Calculated properties

DFT-PBEsol predicts that BaCuBSe3 (C2/m) has a formation energy of -0.71 eV per atom.
optB88-vdW predicts that W₃NbTa₂ (Cmmm) (remark: doubtful: it includes the strain energy of another functional's geometry) has a formation energy of -0.06 eV per atom.
DFT (LDA) gives BiTaNa₂O₆ (R3) (remark: doubtful: it includes the strain energy of another functional's geometry) a formation energy of -2.19 eV per atom.
revTPSS gives chalcopyrite InAgTe₂ a formation energy of -0.18 eV per atom. When it is measured, the formation enthalpy is -123 kJ/mol.
DFT (r2SCAN) gives Ni₃Au₄ (I4/mmm) a formation energy of 0.09 eV per atom.
PET-OMat-S (machine-learned potential) gives Sr2AuNi2 (Immm) a formation energy of -0.26 eV per atom.
MACE-MPA-0 (machine-learned potential) gives Al₄Cu₂Rh (I4/mmm) a formation energy of -0.41 eV per atom.
RPA@r2SCAN predicts that AgAl₃Ti₄ (I4/mmm) has a formation energy of -0.29 eV per atom.
vdW-DF3-opt2 gives La2In2Se5S (Cm) a formation energy of -1.19 eV per atom.
PET-MAD-S 1.6 (machine-learned potential) gives Hg₃ZnS₂Te₂ (R3m) a formation energy of -0.29 eV per atom.
DFT (LDA) gives ZnHg₃SeSTe₂ (Amm2) a formation energy of -0.26 eV per atom.
hybrid DFT (HSE06) gives Cu₄PdSr (F4̄3m) (remark: doubtful: it includes the strain energy of another functional's geometry) a formation energy of -0.14 eV per atom.
BLYP+D3 gives SrCaGe (F4̄3m) a formation energy of -0.75 eV per atom.
PET-MAD-S 1.6 (machine-learned potential) gives TlScGeCl₆ (P312) a formation energy of -1.67 eV per atom.
DFT-PBEsol gives PdSrP (P6₃/mmc) a formation energy of -1.03 eV per atom.
DFT (r2SCAN) predicts that Sc2AlHg (Fm-3m) has a formation energy of -0.46 eV per atom.
HSE06+D3(BJ) predicts that LiSe3S5 (P1) has a formation energy of -0.12 eV per atom.
DFT (LDA) predicts that Zn₂Cu₄Y (I4/mmm) (remark: doubtful: it includes the strain energy of another functional's geometry) has a formation energy of -0.23 eV per atom.
DFT (LDA) predicts that Zr3Au6Fe2Co (C2/m) (remark: doubtful: it includes the strain energy of another functional's geometry) has a formation energy of -0.26 eV per atom.
DFT (LDA) predicts that AlGa₂In₃Sb₆ (P4̄m2) has a formation energy of -0.08 eV per atom.
PET-OMAD-S (machine-learned potential) predicts that ordered Mg₀.₂₅Hg₀.₇₅Se (P4̄3m) has a formation energy of -0.44 eV per atom.
DFT (r2SCAN) predicts that HgPb3Se4 (P-43m) has a formation energy of -0.36 eV per atom.
hybrid DFT (HSE06) predicts that ordered Ag₂Te₀.₅Se₀.₅ (P4mm) has a formation energy of -0.16 eV per atom.
DFT (r2SCAN) gives AuLaO (P4/nmm) a formation energy of -2.41 eV per atom.
DFT-PBEsol predicts that Cu₃GaY₂O₆ (C2/m) (remark: doubtful: it relaxed to a cell whose proportions differ from the given one's by over 8%) has a formation energy of -2.05 eV per atom.
RPA@r2SCAN gives Ti₂ScN₃ (Immm) a formation energy of -1.86 eV per atom.
DFT-PBEsol predicts that CuLaSi₂ (R3̄m) has a formation energy of -0.54 eV per atom.
DFT (LDA) predicts that Pb₂Si (Imma) (remark: doubtful: it includes the strain energy of another functional's geometry) has a formation energy of 0.34 eV per atom.
DFT-PBEsol predicts that HfZr₂C₃ (Immm) has a formation energy of -0.96 eV per atom.
mBEEF gives TiV2C (Cmcm) (remark: doubtful: it includes the strain energy of another functional's geometry) a formation energy of -0.41 eV per atom.
vdW-DF-cx predicts that Pt₃CuMo₄ (Amm2) (remark: doubtful: it includes the strain energy of another functional's geometry) has a formation energy of -0.19 eV per atom.
DFT-PBEsol predicts that AlW₆Si (Pm3̄) has a formation energy of -0.10 eV per atom.